First-principles data

According to hybrid DFT (HSE06), the Fe-Co-Ni-Pd compound Fe₂Co₅Ni₄Pd (#12) (remark: doubtful: it includes the strain energy of another functional's geometry) has an enthalpy of mixing ΔH_mix from the C2/m end members Fe₂Co₅Ni₅ and Fe₂Co₅Pd₅ of -5.090 meV per atom.